{"formula": "WMo3S4Se4", "sg": "Pm", "case": "-3% biaxial strain in the (001) plane, other dimensions held", "xc": "PBE+D3(BJ)", "remark": "doubtful", "effective mass of electrons [m0]": 0.60}
{"formula": "Rb2Pd3Se4", "sg": "Fddd", "xc": "MACE-MPA-0 (machine-learned potential)", "ΔE_f [eV/atom]": -0.73}
{"formula": "ordered Al0.75Ga0.25H3", "sg": "R-3m", "xc": "DFT-LDA", "ΔE_f [eV/atom]": -0.08}
{"formula": "Ru3Rh", "sg": "P-6m2", "case": "biaxial ε_∥ = -0.5%, (0001) plane", "xc": "PET-MAD-S 1.6 (machine-learned potential)", "strain energy E_s [meV atom⁻¹]": 1.188, "avg. in-plane stress (+ = tension) [GPa]": -2.821}
{"formula": "Ni4N (tetranickel nitride)", "sg": "P-43m", "case": "biaxial ε_∥ = -1%, (001) plane", "xc": "PET-OMAD-S (machine-learned potential)", "volume per atom [Å³/atom]": 10.3}
{"formula": "3C-carborundum", "case": "(001) in-plane biaxial strain of -3%, no out-of-plane cell relaxation", "xc": "GGA-PBE", "lowest zone-center optical phonon frequency (negative if imaginary) [1/cm]": 825.7}
{"formula": "Ge5Si", "sg": "Imm2", "case": "uniaxial [100] strain of -1%", "xc": "Tersoff (force field)", "lowest zone-center optical phonon frequency (negative if imaginary) [1/cm]": 134.9}
{"formula": "TiMoCo6", "sg": "P-6m2", "case": "biaxial ε_∥ = +1.2%, (0001) plane", "xc": "r²SCAN", "unit-cell parameter a [Å]": 5.096, "unit-cell edge length c [Å]": 4.028, "mass per unit volume [g cm⁻³]": 9.119, "average nearest-neighbor distance [Å]": 2.462, "shortest Mo–X distance (X in the first shell) [Å]": 2.524, "longest Mo–neighbour distance in the first coordination sphere [Å]": 2.549}